1. AlB2-type hafnium diboride, -0.8% uniaxial strain along [0001]: LDA (VWN) electronic DOS in a window of about ±0.2 eV centered on the Fermi energy 0.102 states/eV per atom
2. LiIrGa2 (Fm-3m): revTPSS electronic DOS in a window of about ±0.2 eV centered on the Fermi energy 0.367 states/eV per atom, Fermi-surface average of v_F 8.450 10⁵ m/s